Calculated properties

DD-r2SCAN gives Al on Si's site next to a vacancy of Si in 4H-SiC (P63mc) (on the hexagonal site of Si and the quasi-cubic site of Si, net spin 1 μB at charge 0 and 2 μB at charge -1, in a metastable form at charge 0) (remark: the same atoms are lower as another defect; may be a broken-symmetry spin state; the spin is unsure; the pair isn't bound at some charges; such values missed their lab check) an emission width at 0 K (electron capture at charge 0) of 0.36 eV and an emission width at 0 K (hole capture at charge -1) of 0.28 eV.
rev-vdW-DF2//r2SCAN+rVV10 predicts that the reaction O-Ni(dmamp)* + H2O → O-Ni(OH)* + Hdmamp (co-reactant's ligand exchange; following O-H* + Ni(dmamp)2 → O-Ni(dmamp)* + Hdmamp; the grafted Ni is bonded to one O and one OH of the surface; dmamp = 1-dimethylamino-2-methyl-2-propoxo) on α-cristobalite SiO2(101) with 4.9 single silanols per nm² (1.63 nm² cell) (remark: r2SCAN+rVV10 missed its lab check on barriers; a lower path may exist; a spin crossing wasn't calculated; its electronic state is in doubt; the reference surface isn't in its lowest form; the reference surface relaxed to a lower form) has a transition-state energy (relative to the separated reactants) of -0.11 eV.
ωB97M-V//ωB97X-D3(BJ) gives gaseous GaMe(hmds) (name: (bis(trimethylsilyl)amido)(methyl)gallium) (remark: not checked against measurements) an adiabatic electron affinity of 1.60 eV.
PBEsol on rescaled r2SCAN geometries gives P in an interstitial position (Pᵢ) in hexagonal tantalum disilicide (TaSi₂) (P6₂22, hexagonal) (under 1 bar each of PH3 and H2, if no compound forms) (remark: not checked against measurements) a log10 of the solubility in P atoms per host atom (100 °C) of -51.6, a log10 of the solubility in P atoms per host atom (400 °C) of -28.5 and a log10 of the solubility in P atoms per host atom (800 °C) of -17.7.